Q: What does PET-OMat-S (machine-learned potential) give for SiC3 (space group P-4m2) (remark: doubtful: the cell and its end members may not have kept one structure)?
A: The energy of mixing from C and Si in the Fd-3m structure is 417.9 meV/atom.